Calculated properties

r2SCAN+D3(BJ)-ATM predicts that the point defect Hfᵢ× in Hf₅Zn (No. 123) (Zn-rich environment, 24 atoms per supercell) (remark: doubtful: it includes the strain energy of another functional's geometry) has a ΔEf of 4.20 eV.

r2SCAN+rVV10 predicts that a neutral Zr-on-Zn antisite in Zr3PdZn2 (P4/mmm) (24-atom cell, from the pure elements) has a ΔEf of 1.03 eV.